Computed values

I4/mmm Sr3Ti2O7(001) on C2/c Bi2Se3O10(100); r2SCAN+rVV10 with HSE06 band edges (remark: this method missed its lab check); conduction offset (film less substrate) 0.20 eV
tetragonal AgCu2PSe4 [I-42m, No. 121], substitutional terbium on the silver site; HSE06 (remark: further charges may be stable; 4f levels left out); transition level above valence band (+2/+1) 0.67 eV; transition level below conduction band (+2/+1) 0.58 eV; transition level above valence band (+1/0) 0.69 eV; transition level below conduction band (+1/0) 0.56 eV
rhombohedral MnSeS [R3m, No. 160]; r2SCAN+rVV10; rms displacement along one axis at 298 K (Mn) 0.090 Å; rms displacement along one axis at 298 K (Se) 0.093 Å; rms displacement along one axis at 298 K (S) 0.094 Å
monoclinic La3Si3Cl2 [C2/m, No. 12], holes in the valence band; r2SCAN with spin–orbit coupling (remark: The undoped crystal's own electrons and holes change the coefficient by 10 μV/K or more up to 10²¹ per cm³ at 300 K, up to 10²¹ at 600 K and up to 10²¹ at 900 K, and the second set's often at heavier doping and lower temperature too. Those values, of which some even have their sign reversed, hang on the overlap, and on giving electrons and holes the same relaxation time. r2SCAN can close a real gap. HSE06 gives these bands no gap); Seebeck coefficient at 900 K (doping 1e+18 per cm³) -26 μV/K; Seebeck coefficient at 900 K (doping 1e+19 per cm³) -26 μV/K; Seebeck coefficient at 900 K (doping 1e+20 per cm³) -27 μV/K
cubic YPt4Au [F-43m, No. 216]; r2SCAN; field gradient Vzz (Pt) -17.3 ×10²¹ V/m²; field gradient's asymmetry (Pt) 0.00; field gradient Vzz (Au) 0.00 ×10²¹ V/m²
MgCd3Te4 [I-42m], Gd on Cd's site, site 4d at 0 0.5 0.25, in the growth that favours it most; r2SCAN+rVV10 with HSE06 band edges; formation energy with Fermi level in mid gap 0.98 eV
triclinic BaIrGa3 [P-1, No. 2]; r2SCAN; quadrupole coupling size (Ir) 320 MHz; highest NQR line (Ir) 162 MHz
orthorhombic Cs2PtPo2 [Immm, No. 71]; r2SCAN shifted to the HSE06 gap with spin–orbit coupling; direct absorption at 589 nm 17 per μm
orthorhombic PtF4 (100)/tetragonal PbClF (001); r2SCAN+rVV10 with HSE06 band edges (remark: this method missed its lab check); conduction offset (film less substrate) -1.80 eV
tetragonal SrCa4Zn [P4/mmm, No. 123]; r2SCAN; resistivity times mean free path along worst axis 101 ×10⁻¹⁶ Ω m²
amorphous Al18.8Si13La6.5O56.7N4.9; r2SCAN+U with HSE06's shift (remark: a learned potential made the glass); calculated Tauc gap 5.349 eV; refractive index at 633 nm 1.734
trigonal KAgRhF6 [P312, No. 149]; r2SCAN; Curie temperature 18 K; mean field temperature 34 K; Curie Weiss temperature 34 K; magnon bandwidth 27 meV; spin wave stiffness 32 meV Å²; exchange stiffness 0.08 pJ/m
orthorhombic CoIr [Pmmn, No. 59], Mössbauer hyperfine parameters of 193Ir; r2SCAN; quadrupole splitting (Ir) -0.20 mm/s; field gradient Vzz (Ir) -1.23 ×10²¹ V/m²; field gradient's asymmetry (Ir) 0.67
monoclinic Ca6IrAu2 [P21/c, No. 14]; r2SCAN; field gradient Vzz (Ir) 4.32 ×10²¹ V/m²; field gradient's asymmetry (Ir) 0.32; quadrupole coupling size (Ir) 85.3 MHz; highest NQR line (Ir) 43.4 MHz; field gradient Vzz (Au) 8.02 ×10²¹ V/m²; field gradient's asymmetry (Au) 0.84
tetragonal Al2TeSe2 [I41md, No. 109]; r2SCAN and r2SCAN+rVV10 (remark: signs depend on the cell's orientation); Pockels coefficient (r13) -0.16 pm/V
Mg4Te3S [Pmn21], electrons; HSE06 with spin–orbit coupling; highest power factor over relaxation time (300 K) 2.3 ×10¹⁰ W/(m K² s); highest power factor over relaxation time (600 K) 12 ×10¹⁰ W/(m K² s); highest power factor over relaxation time (900 K) 26 ×10¹⁰ W/(m K² s)
amorphous AsSbSeS (atomic ratio As:Sb:Se:S = 11:17:61:11); r2SCAN; static dielectric constant 12.862
AlN (000-1)–Dy interface; r2SCAN; interface energy 0.08 J/m²
tetragonal Np(BH4)4 [P42/nmc, No. 137]; r2SCAN+rVV10 (remark: has imaginary modes; without LO-TO splitting); highest zone-center phonon frequency 2656 cm-1
hexagonal YZr3 [P-6m2, No. 187]; r2SCAN; resistivity times mean free path along worst axis 31.8 ×10⁻¹⁶ Ω m²
SrCo2AsP [I4mm]; r2SCAN with spin–orbit coupling; magnetic anisotropy constant -0.22 MJ/m³; magnetic anisotropy energy -0.060 meV per magnetic atom
trigonal Ni2AuTe3 [P-3m1, No. 164]; r2SCAN; field gradient Vzz (Au) -5.35 ×10²¹ V/m²; field gradient's asymmetry (Au) 0.00; quadrupole coupling size (Au) 70.8 MHz; highest NQR line (Au) 35.4 MHz
WSe2/PbBi2Te4 heterobilayer; r2SCAN+rVV10; interface dipole -0.018 eV
LaMn4O(BO3)3 [Cm]; r2SCAN+U; fastest magnon speed 1.9 km/s
InSe/PbBi2Te4 heterobilayer; r2SCAN+rVV10; interface dipole 0.018 eV
Hg5Te4Se [R3m]; r2SCAN with spin–orbit coupling (remark: The undoped crystal's own electrons and holes change the coefficient by 10 μV/K or more up to 10¹⁹ per cm³ at 300 K, up to 10²⁰ at 600 K and up to 10²⁰ at 900 K, and the second set's often at heavier doping and lower temperature too. Those values, of which some even have their sign reversed, hang on the overlap, and on giving electrons and holes the same relaxation time. r2SCAN can close a real gap. HSE06 gives these bands no gap); undoped Seebeck coefficient (c, 300 K) -94 μV/K; undoped Seebeck coefficient (c, 600 K) -45 μV/K; undoped Seebeck coefficient (c, 900 K) -5 μV/K
hexagonal Y5AuSn3 [P63/mcm, No. 193], Mössbauer hyperfine parameters of 119Sn; r2SCAN; field gradient's asymmetry (Sn) 0.12
BaAg2O2 [I41/amd], Ag on Ba's site, in equilibrium with the phases into which the crystal would decompose; r2SCAN with HSE06 band edges (remark: further charges may be stable); formation energy with Fermi level in mid gap 0.42 eV
tetragonal VCrPd4 [P4/mmm, No. 123]; r2SCAN; states at the Fermi level per eV per atom of its element (V 3d) 1.86; states at the Fermi level per eV per atom of its element (Cr 3d) 1.09; states at the Fermi level per eV per atom of its element (Pd 4d) 0.55
tetragonal LaAuTe2 [P-421m, No. 113]; r2SCAN+rVV10; field gradient Vzz (Au) 7.75 ×10²¹ V/m²; field gradient's asymmetry (Au) 0.00
Na2HfSi2O7 [P-1], Al on Hf's site, in the growth that favours it most; r2SCAN with HSE06 band edges (remark: further charges may be stable); formation energy with Fermi level in mid gap 0.55 eV
monoclinic CsAuTiSe3 [C2/m, No. 12], Mössbauer hyperfine parameters of 197Au; r2SCAN+rVV10; quadrupole splitting (Au) -5.32 mm/s; field gradient Vzz (Au) -49.4 ×10²¹ V/m²; field gradient's asymmetry (Au) 0.29